rhombohedral SrCeN2 [R-3m]
functional: r2SCAN meta-GGA
volumetric mass density: 6.19 g/cc
formation energy ΔEcp relative to the most competing phases: -115 meV per atom
energy of cohesion: 5.24 eV per atom

Pt2HfSi [Cmcm], (131) surface
functional: r2SCAN meta-GGA
surface energy per unit area: 1.9 J/m²

trigonal SrMnSeO6 [P312]
functional: r²SCAN+U
modulus of rigidity (G): 59 GPa
E-modulus: 152 GPa

cubic MnCo7 [Fm-3m]
functional: r2SCAN meta-GGA
volumetric mass density: 8.70 g/cc
formation energy ΔEcp relative to the most competing phases: 58 meV per atom
energy of cohesion: 4.54 eV per atom
D(EF): 0.69 per eV per atom

rhombohedral Ca2Pd3Cu [R-3m], (10-17) surface plane
functional: r2SCAN meta-GGA
E_vac − EF: 3.2 eV

NiOsO4 [Cmmm], temperature: 300
functional: Boltzmann equation in r²SCAN
mean fractional phonon linewidth at room temperature from r²SCAN Boltzmann transport calculations: 1.07 %
ratio of coherence conductivity κc to total lattice thermal conductivity κL at room temperature (BTE with the r2SCAN functional): 0.72 %

ZrAl3-type MnPd3
functional: r²SCAN with spin-orbit coupling, self-consistent
MCA constant K from self-consistent r2SCAN calculations: 0.38 MJ/m³
magnetocrystalline anisotropy energy per magnetic site in r2SCAN with self-consistent spin-orbit coupling: 0.142 meV

tetragonal KGa3 [I-4m2], start: r²SCAN
functional: G0W0@r²SCAN
smallest direct quasiparticle gap from G0W0 on top of r2SCAN: 0.74 eV
direct QP gap minus fundamental QP gap (G_0W_0 from r2SCAN): 0.12 eV

Mn2Fe7 [P-3m1], (02-23) surface
functional: r2SCAN meta-GGA
E_vac − EF: 3.7 eV

tetragonal Te (tellurium) [I422]
functional: r²SCAN+rVV10
volumetric mass density: 4.11 g/cc
formation energy ΔEcp relative to the most competing phases: 190 meV per atom
energy of cohesion: 2.32 eV per atom
measured: Te (P3121): cohesive energy 46 kcal/mol (0 K); Te (rhombic): density 6.24 g/cm³ (293 K)

Pb4Te3Se [P2/c]
functional: r²SCAN+rVV10
average volume per atom: 33 Å3/atom

gamma-trititanium pentoxide
functional: r2SCAN meta-GGA
E_f: -3.2 eV per atom
measured: Ti3O5 (β): formation enthalpy -585 kcal/mol (298 K)

tetragonal MgHgSi2As4 [I-4]
functional: r²SCAN+rVV10
average volume per atom: 23 Å3/atom

tetragonal AgCuCdSiS4 [I-4]
functional: HSE06 hybrid DFT
computed band-gap energy: 2.1 eV

Ti4MoC5 [P63/mmc]
functional: r2SCAN meta-GGA
net magnetization: 0.0 μB/atom

L21 Fe2MnAl
functional: OFR2
volumetric mass density: 7.30 g/cc